Crystal	System	Method	Average nearest-neighbor distance [angstrom]	Vertical height h between the lowest and highest atoms [angstrom]	Distance from a substituted site to the nearest host atom in the film [angstrom]
GaZn2Y3	film, in (110) orientation,, about 8 Å thick, with Al for the outermost Ga	PBEsol	2.989	5.133	3.066